First-principles data

compound  symmetry  case  method  remark  result
Y₂AgGe₆  Amm2  -  GGA-PBEsol  doubtful: the k-mesh, or the interpolation on it, may be too coarse  density of states N(E) averaged over approximately E_F ± 0.2 eV 0.267 states/eV per atom
VRh8  I4/mmm  at 3 GPa  GGA-PBEsol  -  density of states N(E) averaged over approximately E_F ± 0.2 eV 1.068 states/eV per atom
MoReSe4  P-6m2  -  DFT-LDA  -  density of states N(E) averaged over approximately E_F ± 0.2 eV 0.628 states/eV per atom; maximum atom-resolved spin moment 0.008 Bohr magnetons
TiRh₃  Pm3̄m  +1.8% shear strain between [110] and [001]  DFT-LDA  -  density of states N(E) averaged over approximately E_F ± 0.2 eV 0.900 states/eV per atom; Fermi-surface average of v_F 4.144 10⁵ m/s; elastic strain energy 2.753 meV atom⁻¹; shear stress 3.671 GPa
ZrPt₂S₂Se₄  P3m1  -  rev-vdW-DF2  -  density of states N(E) averaged over approximately E_F ± 0.2 eV 0.115 states/eV per atom
TiNiCuAl  P3̄m1  -  TM  -  density of states N(E) averaged over approximately E_F ± 0.2 eV 0.524 states/eV per atom
TaRu₈  I4/mmm  -  r²SCAN  -  density of states N(E) averaged over approximately E_F ± 0.2 eV 1.084 states/eV per atom
CuAsSe  P21/m  on the lattice of AgAsSe  GGA-PBEsol  -  density of states N(E) averaged over approximately E_F ± 0.2 eV 0.200 states/eV per atom